{"formula": "clean Ru(101̄0)", "case": "butanethiol adsorbed, 0.92 nm² supercell", "xc": "r2SCAN+rVV10", "remark": "r2SCAN+rVV10's magnetism here may be an artefact", "shortest sulfur–ruthenium distance, from the molecule to the surface [Å]": 2.30, "Q_Bader(adsorbate) [e]": -0.03}